Q: What does r²SCAN+rVV10 give for the reaction Si-H* + Hf(NEtMe)4 → Si-Hf(NEtMe)3* + HNEtMe (Hf(NEtMe)4 = tetrakis(ethylmethylamido)hafnium) on H/Si(100)-(2×1) at one H per dimer atom (surface cell area 1.18 nm²) (remark: this method missed its lab check on barriers; crowded by its periodic images)?
A: The activation energy from the adsorbed state is 0.56 eV and the apparent barrier (transition state vs. separated reactants) is -0.24 eV.

Task: estimate the ωB97M-V//r²SCAN+rVV10 with a CCSD(T) cluster correction result for the reaction O-H* + (O)2SiCl2* → (O)3SiCl* + HCl (later ligand exchange; following O-H* + SiCl4 → O-SiCl3* + HCl and then O-H* + O-SiCl3* → (O)2SiCl2* + HCl; the grafted Si is bonded to two O of the surface) on amorphous SiO2 surface bearing 4.1 OH groups per nm² (1.45 nm² supercell) (remark: r2SCAN+rVV10 missed its lab check on barriers; a higher saddle may lie on the way; may be largely strain; one patch of a glass that a learned potential made).
Answer: ΔE‡ 2.11 eV and energy barrier of the reverse surface reaction, from adsorbed products 1.41 eV